Simulation summary

## CH7P7O4 (Pc), -1% biaxial strain in the (100) plane
r²SCAN+D3(BJ) results
energy relative to the unstrained structure: 0.220 meV per atom
mean in-plane stress σ∥ (positive = tensile): -0.283 GPa

## TiWCo9Cu (R3m), +0.75% uniaxial strain along [1-100]
PET-OMat-S (machine-learned potential) results
energy relative to the unstrained structure: 0.481 meV per atom
applied uniaxial stress (σ > 0 for tension): 1.768 GPa

## Mg2Ni2Al (Immm), applied [001]–[100] shear of +6.75%
EAM (force field) results
remark: doubtful: it relaxed to a cell whose proportions differ from the given one's by over 8%
energy relative to the unstrained structure: 3.612 meV per atom
shear stress σs: 0.984 GPa

## In2Al3P5 (R3m), -0.75% equibiaxial strain in (10-10)
SevenNet-l3i5+D3(BJ) (machine-learned potential) results
energy relative to the unstrained structure: 1.086 meV per atom
mean in-plane stress σ∥ (positive = tensile): -1.054 GPa